Sr2Be2SbAs3 (Imm2) / PBE / atomic volume 22.4 Å³ per atom